First-principles data

Compound, Symmetry, Case, Method, Remark, "f_res,min from the phonon scattering phase shifts, sharp or broad resonance [THz]"
cubic diamond (carbon), -, "Mo in an interstitial position (Moᵢ), neutral", HSE06 (partly with r2SCAN force constants) + T-matrix, "not checked against measurements; from a small supercell, whose images affect the defect strongly", 7.1
4H-carborundum, P6₃mc, "substitutional vanadium impurity at the Si site, 4H polytype, quasi-cubic (k) Si site, charge +1", r2SCAN + T-matrix, not checked against measurements; the defect's scattering is probably a little low; a charged defect's resonance can depend on the cell's size, 7.0
alpha-aluminum(III) oxide, R3̄c, "C in an interstitial position (Cᵢ), charge +4", PBEsol (partly with r2SCAN force constants) + T-matrix, not checked against measurements; the defect's scattering is probably a little low; a charged defect's resonance can depend on the cell's size, 7.2
zinc-blende GeSi, -, "substitutional Nb impurity at the Ge site (Nb_Ge), ordered model, charge -1, 2 unpaired electrons", r2SCAN + T-matrix, "not checked against measurements; leaves out scattering by the defect's spin or reorientation; the real, disordered material conducts heat much less well", 2.5
β-gallium sesquioxide, C2/m, "substitutional vanadium impurity at the Ga site, octahedral Ga site, charge +2", HSE06 (partly with r2SCAN force constants) + T-matrix, not checked against measurements; the defect's scattering is probably a little low; a charged defect's resonance can depend on the cell's size; the change in the bonds probably reaches beyond the atoms calculated, 2.9